Task: estimate the r2SCAN+rVV10 result for the cesium lead tin sulfide Cs8Pb3Sn2S4 (P1).
Answer: bulk modulus K 13 GPa

Task: estimate the r²SCAN result for Li6Mn2N2OS (010) (Pc).
Answer: surface formation energy 1.0 J m-2